We ran SevenNet-l3i5 (machine-learned potential) on HfNi4Si4Ti2Zr (Cm, No. 8) (remark: doubtful: it relaxed to a cell whose proportions differ from the given one's by over 8%) and found that its Voigt–Reuss–Hill shear modulus is 41.94 GPa, its Young's modulus E in the Hill approximation is 115.9 GPa, its highest Γ-point phonon frequency of the simulation cell is 354.8 cm^-1, its alloy formation enthalpy from the Amm2 parent compounds HfTiNi2Si2 and ZrTiNi2Si2 is -0.607 meV atom⁻¹, its Poisson's ratio (Voigt–Reuss–Hill average) is 0.382 and its longitudinal wave velocity of the polycrystalline aggregate is 5.692 km/s.
When Ag2SSnTe2 (Cmc21, No. 36) is calculated with PBEsol, the Voigt–Reuss–Hill shear modulus is 12.95 GPa, the Young's modulus E in the Hill approximation is 35.66 GPa, the Poisson's ratio (Voigt–Reuss–Hill average) is 0.377, the longitudinal wave velocity of the polycrystalline aggregate is 3.329 km/s, the speed of sound (shear waves, polycrystal) is 1.479 km/s and the elastic-constant Debye temperature TD is 161.6 K.